amorphous ternary oxide containing indium and zinc in a mole ratio of 1 to 2, Zn atom (bonded to 4 O; 3.78 Å from the defect) at an O vacancy holding one H (charge -1; as H on metal; the missing O was bonded to 3 In and 2 Zn; nearest metals In at 1.8 Å, Zn at 2.1 Å, In at 2.3 Å, In at 2.8 Å and Zn at 2.9 Å) by r2SCAN (remark: not checked against measurements; a learned potential made the glass; it may ionize in a larger cell; metals trap two of the electrons, and in HSE06 such forms are almost never as stable as charge +1; without the cell's charged background, about 0.2 eV higher per unit of positive charge; with the core hole its sign may differ) → Zn 1s binding energy shift without final-state effects, relative to the Zn average in the defect-free film 0.22 eV, Zn 1s binding energy shift in the initial-state approximation, relative to the same atom without the defect 0.20 eV